r2SCAN+rVV10 with HSE06 band edges run on O₂Te (C2/c, No. 15), point defect Hᵢ, under the most favorable growth conditions for the defect finished: defect formation energy E^f for a mid-gap Fermi level = 0.83 eV
r²SCAN run on Cu₂Cd₀.₆₆₇Zn₀.₃₃₃GeSe₄ (I-42m, No. 121), random substitutional alloy finished: mean Cd–Se NN distance = 2.66 angstrom, mean Zn–Se NN distance = 2.49 angstrom
r²SCAN run on Cr₂Te₄V (C2/m, No. 12), (2 0 -1) facet, terminated by Te over Cr, Te and V finished: sphere-integrated magnetic moment of the topmost chromium atoms = 3.46 μB, sphere-integrated magnetic moment of the topmost vanadium atoms = 2.39 μB
r²SCAN run on La3RhO6 (R-3), (10-11) surface, ending in half a plane of Rh over 2 O finished: tensile surface stress τ averaged over in-plane directions = -0.5 N/m
DD-RSH-CAM run on monoclinic AlNbO₄, point defect Nbᵢ finished: transition level (4+/5+) above E_v = 2.79 eV, transition level (4+/5+) below E_c = 3.44 eV, transition level (3+/4+) above E_v = 2.94 eV, transition level (3+/4+) below E_c = 3.28 eV, triple donor level (2+/3+) above E_v = 3.91 eV, triple donor level (2+/3+) below E_c = 2.32 eV
r2SCAN with HSE06 band edges run on ZnInGaO4 (R3m), Sb on Ga's site finished: number of unpaired electrons in the +2 charge state = 0.00, number of unpaired electrons in the +1 charge state = 1, number of unpaired electrons in the 0 charge state = 0.00
r2SCAN with HSE06 band edges run on Cd₄S₅Zn (R3m, No. 160), point defect V_Cd, crystallographic site 3a located at 0, 0, 0.2 (remark: further charges may be stable) finished: 0–0 transition energy for electron capture starting from charge state -1 = 0.99 eV, structural relaxation energy after a defect of charge -1 captures an electron = 0.43 eV, average vibrational quantum for electron capture by a centre of charge -1 = 21 meV, lower-bound Huang-Rhys factor for capture of an electron by the defect with charge -1 = 20.6, classical nonradiative multiphonon (NMP) barrier for electron capture in charge state -1 = 0.19 eV, luminescence band maximum for radiative capture of an electron by the defect with charge -1 = 0.57 eV
r2SCAN+U run on langasite Ba₃Fe₃NbO₁₄Si₂, neutral point defect V_O, 6g (0.1, 0.22, 0.22), oxygen-rich growth finished: defect formation enthalpy ΔH_f = 3.88 eV
r2SCAN+rVV10 with HSE06 band edges run on Cd₃HgTe₄ (P-43m, No. 215), point defect Hg_Cd, under the most favorable growth conditions for the defect finished: E_form at the VBM (q = +2) = 0.76 eV, E_form at the VBM (q = 0) = 0.00 eV
HSE run on HgMgTe₂ (I-42d, No. 122), point defect Hᵢ finished: transition level (−/+) above E_v = 1.24 eV, transition level (−/+) below E_c = 0.40 eV
r²SCAN run on BiGaPt₂Zr₂ (I-42d, No. 122), (0 0 1) facet, terminated by a half layer of Pt over Zr₂GaBi, from the bulk band edges finished: E_vac − E_VBM = 4.62 eV
DD-RSH-CAM run on BaCaP₂Zn (Cmc2₁, No. 36), point defect La_Ca finished: donor level (0/+) above E_v = 1.25 eV, donor level (0/+) below E_c = 0.02 eV
r2SCAN+rVV10 run on IrRhSi₂Sr₂ (P-4m2, No. 115) finished: heat of formation = -0.82 eV per atom
r²SCAN run on CN₃O₃Sc₈ (R-3m, No. 166), (10-11) facet, terminated by a half layer of O₂N over 4 Sc finished: outward displacement of the outermost N atoms relative to the slab centre = -0.28 angstrom, outward displacement of the outermost O atoms relative to the slab centre = -0.35 angstrom
r²SCAN run on Al₂Ba₃Sn₂ (Immm, No. 71), (0 0 1) facet, terminated by Ba over Sn finished: E_surf = 0.31 J/m^2
HSE run on Ge₄S₃Se (Pm, No. 6), (0 0 1) facet, terminated by S over Ge, Ge, S and Se, from the bulk band edges finished: E_vac − E_VBM = 5.06 eV
r²SCAN run on Heusler GeMnPd₂ (Fm-3m, No. 225), (1 1 0) facet, terminated by GeMnPd2 over GeMnPd2 finished: outward displacement of the outermost Pd atoms relative to the slab centre = -0.12 angstrom, outward displacement of the outermost Mn atoms relative to the slab centre = 0.10 angstrom, outward displacement of the outermost Ge atoms relative to the slab centre = 0.00 angstrom
HSE run on Si2N2O (Cmc21), F on O's site next to a vacancy of N (remark: F_O–v_N(0) can rearrange into a lower defect; F_O–v_N can rearrange into a lower defect) finished: spin magnetic moment in the 0 charge state = 0 μB
r2SCAN+rVV10 with HSE06 band edges run on PSSe₃Y (P-1, No. 2), point defect Br_Se, crystallographic site 2i, (x, y, z) = (0.43, 0.26, 0.38) finished: donor level (0/+) above E_v = 1.18 eV, donor level (0/+) below E_c = 0.97 eV, acceptor level (−/0) above E_v = 1.37 eV, acceptor level (−/0) below E_c = 0.78 eV
r2SCAN+rVV10 run on PbS₂Tl₂ (P-3m1, No. 164) finished: total DOS at the Fermi energy calculated with SOC = 0.014 per eV per atom
r²SCAN run on La2MnPt3Si4 (P-4m2), (112) surface, ending in Pt over Si finished: E_surf = 1.35 J/m^2
r²SCAN run on Al₅Rh₂ (P6₃/mmc, No. 194), (10-11) facet, terminated by Al over Al and 2 Rh and, on the other side, terminated by Al over 2 Rh finished: surface energy averaged over both terminations = 1.78 J/m^2, mean surface stress (f_xx + f_yy)/2 (tension positive) = 1.5 N/m
r2SCAN+rVV10 with HSE06 band edges run on fibrous red phosphorus (P), point defect Hᵢ finished: transition level (−/+) above E_v = 1.56 eV, transition level (−/+) below E_c = 0.78 eV
r²SCAN run on Ba₃Nb₂O₉Sr (P-3m1, No. 164), (0001) facet, terminated by a half layer of Sr over BaO₃ finished: outward displacement of the outermost Sr atoms relative to the slab centre = -0.15 angstrom
r2SCAN+U+rVV10 run on CrI₃Rb (C2/c, No. 15), (0 0 1) facet, terminated by Rb over 2 I, from the bulk band edges finished: E_vac − E_VBM = 4.77 eV
r2SCAN+rVV10 run on NbS₂ (R3m, No. 160), layer: kind 3 of 3 finished: layer thickness d (between outermost atomic centres) = 3.05 angstrom, interlayer d-spacing of the bulk = 6.01 angstrom, min. interlayer contact length = 3.46 angstrom
r²SCAN run on BNi₄Pr (P6/mmm, No. 191), (10-10) facet, terminated by Pr₂Ni₂ over NiB finished: WF = 3.46 eV
r²SCAN run on AuSmSn (P6₃mc, No. 186), (10-10) facet, terminated by a half layer of Sm over AuSn finished: tensile surface stress τ averaged over in-plane directions = -0.1 N/m
r²SCAN run on AsGaO₄ (C222₁, No. 20), (1 1 0) facet, terminated by GaO over O finished: E_surf = 0.83 J/m^2
r2SCAN with HSE06 band edges run on AlGa₃N₄ (P-43m, No. 215), point defect N_Al finished: double donor level (+/2+) above E_v = 0.96 eV, double donor level (+/2+) below E_c = 2.67 eV, donor level (0/+) above E_v = 2.29 eV, donor level (0/+) below E_c = 1.33 eV, acceptor level (−/0) above E_v = 2.44 eV, acceptor level (−/0) below E_c = 1.19 eV
r²SCAN run on α-OSn, point defect V_O finished: metastable double donor level (+/2+) above E_v = 0.09 eV, metastable donor level (0/+) above E_v = 0.00 eV
r2SCAN with HSE06 band edges run on AlGeP (P3m1), Al vacancy, site 1a at 0 0 0 (remark: further charges may be stable) finished: full width at half maximum of the emission band at room temperature for hole capture at charge -1 = 0.27 eV